Computed values

We ran r2SCAN on polar orthorhombic (Pca21) HfO2 with Si on 12.5% of the cation sites, with the dopants filling adjacent cation planes in turn, normal to the polar phase's a axis (stress-free, Hf28Si4O64 cell) (remark: not checked against measurements) and found that its mean high-frequency relative permittivity is 4.58.
When interstitial Au (Auᵢ) diffusion in 4H-CSi (path: the lowest for long-range travel within one plane, charge -1) is calculated with r2SCAN (remark: a rival form or path lies close; not checked against measurements), the minimum eigenvalue of ΔP_ij = P_ij(saddle) − ⟨P_ij(ground state)⟩, averaged over orientations, P being the elastic dipole tensor (positive for expansion) is -4.7 eV, the middle eigenvalue of ΔP = P_saddle − ⟨P_ground state⟩, with ⟨ ⟩ the average over orientations (positive for lattice expansion) is 3.9 eV and the maximum eigenvalue of the elastic dipole difference P_saddle − ⟨P_gs⟩, with ⟨ ⟩ the average over orientations (positive = expansive) is 17.7 eV.
We ran HSE06 on a Si-centred dangling bond with C₃ back-bonds near the nitrogen-incorporated SiO₂/4H-SiC polar-face interfaces (0.7 Å into the 4H-SiC from interface 1, the Si face, (0001), of 4H-SiC against nitrided SiO2, total charge 0, reaction: Si• + HF → Si-F + H) (remark: one path at one site in one model; the products have a lower arrangement; not checked against measurements) and found that its reverse barrier is 1.06 eV.
When the gas-phase ion-pair formation e⁻ + ScCl2(SH) → ScCl2⁺ + SH⁻ + e⁻ is calculated with CCSD(T)//ωB97X-D3(BJ) (remark: not checked against measurements), the thermochemical threshold at 0 K is 8.91 eV.